DFT results

Compound, Symmetry, Case, Method, Result
C5Si, P3m1, -0.75% biaxial strain in the (0001) plane, DFT (PBE), harmonic average of the effective mass of holes over crystal directions 0.530 mₑ
sulvanite Cu3NbS4, P-43m, "+2% [001] uniaxial strain, lateral dimensions fixed", MACE-MPA-0 (machine-learned potential), minimum optical phonon frequency ω_min at the Γ point (imaginary modes negative) 75.37 cm^-1